{"formula": "amorphous InGaZnO4 (cooled at 3 K/ps)", "case": "O atom (neighbours Ga at 1.80 Å (which has 4 O), Zn at 1.96 Å (4 O), In at 2.16 Å (5 O)), defect-free, quenched sample 1, 1 eV broadening, energy scale calibrated to ZnO's measured peak", "xc": "LAK with a full core hole on r2SCAN geometries", "remark": "such values missed their lab check; a learned potential made the glass", "peak energy of the O K-edge absorption (5th of 6 peaks) [eV]": 545.4, "peak energy of the O K-edge absorption (6th of 6 peaks) [eV]": 547.1}